First-principles data

low-density amorphous structure of InGaZnO4 at 5.53 grams per cubic centimetre, In atom (neighbours O at 2.10, 2.11, 2.12, 2.12 and 2.30 Å; nearest metal Zn at 2.93 Å), pristine structure from quench run 7 by r²SCAN ΔSCF (remark: not checked against measurements; a learned potential made the glass) -> In 3d core-level shift (CLS) from the mean In binding energy in the pristine film 0.31 eV